DFT results

V3Ru2Ga2 (R-3m); r2SCAN; mean Bader charge (V): 0.76 e; mean Bader charge (Ru): -1.07 e; mean Bader charge (Ga): -0.06 e
Pr₃Pd₆Sb₅ (Pmmn); r2SCAN; mean Bader charge (Pr): 1.60 e; mean Bader charge (Pd): -0.60 e; mean Bader charge (Sb): -0.23 e
Cs₃BaCd₂Cl₉ (P-3m1); r²SCAN+rVV10; mean Bader charge (Cs): 0.89 e; mean Bader charge (Ba): 1.58 e; mean Bader charge (Cd): 1.24 e; mean Bader charge (Cl): -0.75 e
Sr₂Ni₆B (Fm-3m); r2SCAN; mean Bader charge (Sr): 1.14 e; mean Bader charge (Ni): -0.30 e; mean Bader charge (B): -0.51 e